First-principles data

Compound  System  Functional  Remark  Segregation energy at the most favourable site relative to the corresponding bulk RuAl site, negative if bound [eV]
Σ3 (112)[1-10] symmetric tilt grain boundary of CsCl-structured RuAl with substitutional Ti on Al sites  segregant areal density 1.15 nm^-2  DFT (r2SCAN)  not checked against measurements  -0.10